First-principles data

crystal; symmetry; case; theory; net magnetic moment μ [μB per atom]
VPtS2Se2; No. 12; sheet, 1 ML; HSE06+D3(BJ); 0.17